Mg2GeTe4 [I-42m], on the lattice of Mg2SiTe4
functional: SevenNet-l3i5+D3(BJ) (machine-learned potential)
GH: 7.31 GPa
isotropic Young's modulus in the Voigt–Reuss–Hill (VRH) scheme: 20.04 GPa
elastic stiffness coefficient c11: 34.99 GPa
elastic stiffness coefficient c12: 16.75 GPa
elastic stiffness coefficient c13: 29.95 GPa
elastic stiffness coefficient c33: 39.53 GPa

Ba2CaRu3O9 [R-3m]
functional: SevenNet-l3i5 (machine-learned potential)
GH: 16.60 GPa
isotropic Young's modulus in the Voigt–Reuss–Hill (VRH) scheme: 47.34 GPa
elastic stiffness coefficient c11: 160.1 GPa
elastic stiffness coefficient c12: 86.93 GPa
elastic stiffness coefficient c13: 71.59 GPa
elastic stiffness coefficient c33: 176.9 GPa

Zr5GaGe2 [I4/mcm]
functional: PET-OMat-S (machine-learned potential)
GH: 45.52 GPa
isotropic Young's modulus in the Voigt–Reuss–Hill (VRH) scheme: 120.4 GPa
elastic stiffness coefficient c11: 229.0 GPa
elastic stiffness coefficient c12: 85.65 GPa
elastic stiffness coefficient c13: 49.99 GPa
elastic stiffness coefficient c33: 196.0 GPa

TiNi5 [C2/m]
functional: PET-OMat-S (machine-learned potential)
GH: 75.89 GPa
isotropic Young's modulus in the Voigt–Reuss–Hill (VRH) scheme: 201.1 GPa
isotropic Poisson ratio (VRH): 0.325
longitudinal sound velocity vl (polycrystalline): 5.941 km/s
polycrystalline shear wave velocity: 3.027 km/s
ΘD (elastic): 448.6 K